DFT (PBEsol) predicts that TaSi3C4 (R3m) has a density of states within about 0.2 eV of the Fermi energy of 0.333 states/eV per atom.
HSE06+BSE gives monoclinic ZnGe2O5 (C2/c) a 589 nm refractive index with excitonic contributions included of 1.907.
HSE06 hybrid DFT gives Sn5Ge2Si3 (Imm2) a mean atomic volume of 27.6 Å^3/atom.
DFT (PBEsol) predicts that ScInSnAl (Pmmm) has a lowest optical-branch frequency at the BZ center (negative for an imaginary mode) of 65.08 cm-1.
r2SCAN meta-GGA predicts that orthorhombic Ag2SrSiS4 (I222) (remark: without LO-TO splitting) has a highest-frequency Γ mode without LO–TO splitting of 512 cm-1.
DFT-LDA predicts that cubic perovskite NbBaO3 (Pm-3m) (at 15 GPa) (remark: without LO-TO splitting) has a highest-frequency Γ mode without LO–TO splitting of 691 cm-1.
SCAN+rVV10 gives tetragonal MgNaP (P4/nmm) a ΔHf of -0.76 eV atom⁻¹.
PET-MAD-S 1.6 (machine-learned potential) gives tetragonal ordered Hg0.75Zn0.25S (I-42m) a mean atomic volume of 24.3 Å^3/atom.
WC gives trigonal CdMgSSe (P3m1) (at 3 GPa) a CBM effective mass of 0.16 m_e.
vdW-DF-C09 predicts that rhombohedral ScYAsTe (R3m) has a ΔHf of -1.49 eV atom⁻¹.
PET-MAD-S 1.6+D3(BJ) (machine-learned potential) predicts that rhombohedral SrRaBr4 (R-3m) (+2% biaxial strain in the (0001) plane) has an E_strained − E_unstrained of 2.329 meV atom⁻¹ and a mean biaxial stress (tension positive) of 0.521 GPa.
r2SCAN+SOC gives orthorhombic Mo2Ta2CN (Imm2) a theoretical VBM–CBM gap of 0.00 eV.
OFR2 predicts that cubic RuLa (Pm-3m) (remark: doubtful) has a mean carrier speed at the Fermi energy of 6.212 10⁵ m/s.
r2SCAN meta-GGA predicts that rhombohedral platinum trifluoride (PtF3) (R-3c) has a theoretical VBM–CBM gap of 0.00 eV.
r2SCAN meta-GGA predicts that SrLaAg2P2 (P-3m1) has a mean atomic volume of 23.0 Å^3/atom.
SevenNet-l3i5 (machine-learned potential) gives In3Al2NP4 (Imm2) (remark: without LO-TO splitting) a highest-frequency Γ mode without LO–TO splitting of 654 cm-1.
r2SCAN+rVV10 predicts that AgSn2Te3 (Immm) (+3% uniaxial strain along [010]) has a density of states within about 0.2 eV of the Fermi energy of 0.378 states/eV per atom.
MACE-MPA-0 (machine-learned potential) predicts that Ge6S2Se3Te (P2/m) has a bulk elastic modulus of 61 GPa.
PET-OMAD-S (machine-learned potential) predicts that rhombohedral P4Te3 (R-3m) has a shear modulus (VRH average) of 25.18 GPa, a Young's modulus E in the Hill approximation of 66.87 GPa, a single-crystal elastic constant C11 of 109.5 GPa, a single-crystal elastic constant C12 of 47.89 GPa, a single-crystal elastic constant C13 of 54.09 GPa and a single-crystal elastic constant C33 of 67.65 GPa.
PET-OMat-S (machine-learned potential) gives trigonal Al3P2As (P3m1) a bulk elastic modulus of 77 GPa.
AM05 predicts that cubic Ni4PdPt (F-43m) has a mean atomic volume of 11.8 Å^3/atom.
r2SCAN+D3(BJ) predicts that cubic SiN2 (Pa-3) (+0.5% uniaxial strain along [110]) has a lowest optical-branch frequency at the BZ center (negative for an imaginary mode) of 419.1 cm-1, an ε∞ (isotropic average) of 5.190 and a long-wavelength index of refraction (isotropic average) of 2.278.
r2SCAN+rVV10 predicts that trigonal V2SSe2Te (P3m1) has a total magnetic moment per atom of 0.40 μB/atom.
HSE06 hybrid DFT gives orthorhombic ordered Cd0.75Mg0.25O (Pmmm) a ΔHf of -1.43 eV atom⁻¹.
r2SCAN+D3(BJ) gives trigonal Al3Ga3P2As4 (P3m1) a CBM effective mass of 0.18 m_e.
WC gives rhombohedral AlAu2Ca (R-3m) a mean atomic volume of 21.2 Å^3/atom.
PET-MAD-S 1.6 (machine-learned potential) predicts that Ge2Si (P-3m1) (+1.5% biaxial strain in the (0001) plane, other dimensions held) has an E_strained − E_unstrained of 5.331 meV atom⁻¹ and a mean biaxial stress (tension positive) of 2.511 GPa.
GW (G0W0@r2SCAN) predicts that monoclinic CdLiNaO2 (C2/m) (+2.25% biaxial strain in the (001) plane) has a theoretical VBM–CBM gap of 2.57 eV.
DFT-LDA gives KHS (P21/m) (-1.2% biaxial strain in the (001) plane) (remark: doubtful: it relaxed to a cell whose proportions differ from the given one's by over 8%) a mean atomic volume of 20.2 Å^3/atom.
r2SCAN meta-GGA gives tetragonal ordered In0.75Ga0.25As (P-4m2) (-0.75% biaxial strain in the (110) plane) (remark: without LO-TO splitting) a highest-frequency Γ mode without LO–TO splitting of 248 cm-1.
SCAN0 predicts that trigonal ordered AlP0.5Sb0.5 (P3m1) (+1% biaxial strain in the (0001) plane) has a theoretical minimum direct energy gap of 1.778 eV, an E_strained − E_unstrained of 2.418 meV atom⁻¹ and a mean biaxial stress (tension positive) of 1.598 GPa.
DFT (PBEsol) gives rhombohedral CuK4RbSb2 (R-3m) a single-crystal elastic constant C13 of 4.89 GPa, a single-crystal elastic constant C33 of 41.95 GPa, a single-crystal elastic constant C44 of 1.24 GPa and a polycrystalline Poisson's ratio ν (Hill average) of 0.358.